In2AsP with a thickness of 0.85 µm and a doping concentration of 1 × 10¹⁵ cm⁻³ | PBE bands matched to HSE06, with golden-rule ionisation and PBE phonon scattering in an energy-diffusion equation | field at which the hole ionization coefficient β equals 10⁴ cm⁻¹: 0.327 MV/cm